Computed values

bare GaAs(110) surface, reaction Ga(CH3)3(g) → Ga(CH3)2* + CH3* (dissociative adsorption; Ga(CH3)2 goes to the As atom and CH3 to the Ga atom) at two top atoms that face each other across a trough (bare Ga and bare As), 1.35 nm² surface cell by r2SCAN+rVV10 -> length of the newly formed Ga-As bond in the product 2.49 Å, length of the newly formed C-Ga bond in the product 2.02 Å